Computed values

| formula | space group | case | functional | energy of formation [eV per atom] |
|---|---|---|---|---|
| copper hafnium telluride (Cu4HfTe4) | R3m | - | r²SCAN+rVV10 | -0.34 |
| gadolinium nickel gallium hydride (Gd6Ni12Ga4H) | Im-3m | - | r²SCAN | -0.51 |
| Heusler LiIrGa2 | - | - | r²SCAN | -0.53 |
| Be2GeSiN4 | I-4 | - | r²SCAN+rVV10 | -1.13 |
| U3HfN4 | P2/c | - | r²SCAN | -1.62 |
| Lu7Y8RuO16(O2)8 | Cm | - | r²SCAN | -3.01 |
| samarium titanium germanide (SmTiGe) | I4/mmm | without spin polarization | r²SCAN | -0.70 |
| zirconium titanium oxide (Zr7TiO16) | P1 | - | r²SCAN | -3.65 |